Mo2Ni6Cu (#136) was studied in r²SCAN, where its Fermi-level DOS projected onto Mo 4d orbitals (per eV per Mo atom) equals 0.56, its Fermi-level DOS projected onto Ni 3d orbitals (per eV per Ni atom) equals 0.46 and its Fermi-level DOS projected onto Cu 3d orbitals (per eV per Cu atom) equals 0.16.
Within r²SCAN, ordered Zr0.5Ti0.5Au2 (#123) is found to have a Fermi-level DOS projected onto Zr 4d orbitals (per eV per Zr atom) of 0.57, a Fermi-level DOS projected onto Ti 3d orbitals (per eV per Ti atom) of 1.04 and a Fermi-level DOS projected onto Au 5d orbitals (per eV per Au atom) of 0.041.
Within r²SCAN, CaPtAg (#74) is found to have a Fermi-level DOS projected onto Ca 3d orbitals (per eV per Ca atom) of 0.21, a Fermi-level DOS projected onto Pt 5d orbitals (per eV per Pt atom) of 0.16 and a Fermi-level DOS projected onto Ag 4d orbitals (per eV per Ag atom) of 0.043.
Within r²SCAN, Hf2TaAl (P4/mmm) is found to have a Fermi-level DOS projected onto Hf 5d orbitals (per eV per Hf atom) of 0.77, a Fermi-level DOS projected onto Ta 5d orbitals (per eV per Ta atom) of 1.35 and a Fermi-level DOS projected onto Al 3p orbitals (per eV per Al atom) of 0.43.
Within r²SCAN, Ni4Cu2Al (P21/m) is found to have a Fermi-level DOS projected onto Ni 3d orbitals (per eV per Ni atom) of 1.01, a Fermi-level DOS projected onto Cu 3d orbitals (per eV per Cu atom) of 0.15 and a Fermi-level DOS projected onto Al 3p orbitals (per eV per Al atom) of 0.23.
Within r²SCAN, Zn4Al3 (#12) is found to have a Fermi-level DOS projected onto Zn 3d orbitals (per eV per Zn atom) of 0.011 and a Fermi-level DOS projected onto Al 3p orbitals (per eV per Al atom) of 0.28.
Ca8Fe3N8 (#12) was studied in r²SCAN, where its Fermi-level DOS projected onto Ca 3d orbitals (per eV per Ca atom) equals 0.088, its Fermi-level DOS projected onto Fe 3d orbitals (per eV per Fe atom) equals 0.22 and its Fermi-level DOS projected onto N 2p orbitals (per eV per N atom) equals 0.094.
BaPdZn (#187) was studied in r²SCAN, where its Fermi-level DOS projected onto Ba 5d orbitals (per eV per Ba atom) equals 0.58, its Fermi-level DOS projected onto Pd 4d orbitals (per eV per Pd atom) equals 0.11 and its Fermi-level DOS projected onto Zn 3d orbitals (per eV per Zn atom) equals 0.005.